[HSE06] tetragonal CdCs₂F₄ (space group #139): computed band gap = 6.2 eV
[HSE06] orthorhombic Pt₃Cs₂S₄ (space group #69): computed band gap = 2.6 eV
[r²SCAN+rVV10] tetragonal Mn₃Rb₂Te₄ (space group #132): computed band gap = 1.8 eV
[HSEsol] orthorhombic PtPdS₂ (space group #47): computed band gap = 1.0 eV
[HSE06] CsGaS2 (space group I222): computed band gap = 4.0 eV
[G0W0 with spin-orbit coupling] NaBiHf2O6 (space group R3): computed band gap = 4.4 eV
[HSE06] Tl2Ag2TeS (space group P21/m): computed band gap = 1.1 eV
[r2SCAN] CaZr(BO3)2 (space group P63/m): computed band gap = 5.0 eV
[r2SCAN] rhombohedral Be₁₄Cu₃Zr₂ (space group #166): computed band gap = 0.0 eV
[r²SCAN+rVV10] cubic YbCaCs₂Cl₆ (space group #225): computed band gap = 1.2 eV
[HSE06+D3] As2Se2S (space group Cm): computed band gap = 1.0 eV; vs observed: As2Se2S (amorphous): optical gap 1.94 eV
[HSE06] Ba7O2(O2)5 (space group Cmcm): computed band gap = 3.2 eV
[r²SCAN+rVV10] orthorhombic CoSr₂O₃Cl (space group #59): computed band gap = 0.6 eV
[r2SCAN] La2CBr2 (space group R-3m): computed band gap = 0.7 eV
[HSE06] hexagonal lead hexafluorozirconate (space group #174): computed band gap = 6.2 eV
[r2SCAN] tetragonal IrNaGe₃ (space group #107): computed band gap = 0.0 eV